NiCoF4 (Cmmm) by r2SCAN+U shifted to the HSE06 gap → n (E ∥ a, λ = 589 nm) 1.56, n (E ∥ b, λ = 589 nm) 1.56, refractive index nc at 589 nm 1.58
Bi₂Cu(SeO₃)₄ (P2₁/c) by r2SCAN shifted to the HSE06 gap → n (E ∥ b, λ = 589 nm) 1.95, index of refraction at 589 nm for light polarized 13° from the c-axis 1.97, principal refractive index at 589 nm (18° from a) 1.99
LuAlO₃ (Imma) by r2SCAN shifted to the HSE06 gap → n (E ∥ a, λ = 589 nm) 1.96, n (E ∥ b, λ = 589 nm) 1.92, refractive index nc at 589 nm 1.98; vs lab value: LuAlO3 (Pnma): refractive index = 1.94 (298 K, Ce-activated)
Hf3SiO8 (I-42m) by r2SCAN shifted to the HSE06 gap → RI at 589 nm (polarization ⊥ c) 2.06, refractive index nc at 589 nm 2.00